Calculated properties

At the PBE level, Sc3CuS3Te2 (P-62m) shows an a of 9.099 Å, a unit-cell parameter c of 4.159 Å, a mass density of 3.061 g cm⁻³ and a mean NN distance of 2.424 Å.